First-principles data

compound  space group  system  method  remark  direct multiphonon capture cross-section at 300 K (electron capture at charge -1) [cm²]
monoclinic HfO₂  P2₁/c  Hᵢ–Fᵢ, net magnetization 1 μB (q = -1), 0 μB (q = -2), metastable geometry for q = -1  HISS + one-dimensional multiphonon theory with HSE06 coupling  one charge is never the lowest (negative U); the pair isn't bound at some charges; depends on where the coupling is taken; such values missed their lab check badly, and real capture can be far faster  4.8e-20